First-principles data

Within r²SCAN, C on Si's site with added F near the interface of SiO2 on the polar faces of 4H-SiC (3.2 Å into the 4H-SiC from interface 1, the Si face, (0001), of 4H-SiC against SiO2) (remark: one site in one model; a metastable level in HSE06; includes a wider rearrangement of the stack; the same calculation in HSE06 missed its lab check) is found to have a thermodynamic transition level ε(+3/+2) relative to the 4H-SiC valence band maximum of 0.33 eV.